Calculated properties

Q: What does r2SCAN+rVV10 give for Al (100) (Fm-3m) on top of KMgF3 (100) (Pm-3m)?
A: The shortest distance across is 2.97 Å and the interface dipole is 0.456 eV.

Task: estimate the r2SCAN+rVV10 with HSE06 band edges result for a bilayer with WSi2N4 on top of Bi2Se3 (remark: this method failed a lab check: barrier for holes).
Answer: hole barrier from the lower sheet into the upper -0.626 eV